At the r²SCAN+rVV10 level, a gain peak (mostly the O-H stretch of weakly hydrogen-bonded OH bonded to Si; the 2nd highest in wavenumber of 3 such) in the infrared difference spectrum (after less before, reacting groups only, field normal to the surface, 20 cm-1 line width) of the step O-H* + HfCp2Cl2 → O-Hf(C5H5)2Cl* + HCl on α-cristobalite SiO2(101) with a single-silanol density of 4.9 nm⁻² (simulation cell of 1.6 nm²) (remark: not checked against measurements; the product may have lower forms) shows an IR intensity gained per cell (single-line equivalent at equal height) of 13 km/mol.